{"formula": "BaSn2Ge", "sg": "I-42m", "xc": "MACE-MPA-0 (machine-learned potential)", "bulk modulus [GPa]": 35}
{"formula": "CoRh2Ru", "sg": "P4/mmm", "xc": "MACE-MPA-0 (machine-learned potential)", "bulk modulus [GPa]": 275}
{"formula": "AgLi2AsSe4", "sg": "I-42m", "xc": "PBEsol", "bulk modulus [GPa]": 36}
{"formula": "Ga3InTe2S2", "sg": "Pm", "xc": "PET-OMAD-S+D3(BJ) (machine-learned potential)", "bulk modulus [GPa]": 35}
{"formula": "La2Sr3BaO6", "sg": "C2", "xc": "MACE-MPA-0 (machine-learned potential)", "bulk modulus [GPa]": 67}
{"formula": "GeGaSbSe", "sg": "P3m1", "xc": "PET-OMAD-S+D3(BJ) (machine-learned potential)", "remark": "doubtful: it relaxed to a cell whose proportions differ from the given one's by over 8%", "bulk modulus [GPa]": 41}
{"formula": "AuVNb", "sg": "Cmmm", "xc": "PET-OMat-S (machine-learned potential)", "bulk modulus [GPa]": 171}
{"formula": "Zn2Cd3SeTe4", "sg": "R3m", "xc": "Stillinger-Weber (force field)", "bulk modulus [GPa]": 49}
{"formula": "Fe2Zr4As3", "sg": "Amm2", "xc": "r2SCAN", "bulk modulus [GPa]": 137}
{"formula": "Cd2Sc2AlMg3", "sg": "Immm", "xc": "PET-OMAD-S (machine-learned potential)", "bulk modulus [GPa]": 57}
{"formula": "Hg2AgYb3Ge3", "sg": "Amm2", "xc": "r2SCAN", "bulk modulus [GPa]": 70}
{"formula": "Zn4Hg3Te7", "sg": "Cm", "xc": "SevenNet-l3i5 (machine-learned potential)", "bulk modulus [GPa]": 39}
{"formula": "AuRb3K2O2Te", "sg": "Pmm2", "xc": "MACE-MPA-0 (machine-learned potential)", "bulk modulus [GPa]": 23}
{"formula": "Rb4Au2O", "sg": "C2/m", "xc": "PBEsol", "bulk modulus [GPa]": 15}
{"formula": "Ga5PdSc3", "sg": "P-62m", "xc": "PBEsol", "bulk modulus [GPa]": 107}
{"formula": "AlIn2Sr2", "sg": "C2/m", "xc": "PBEsol", "bulk modulus [GPa]": 38}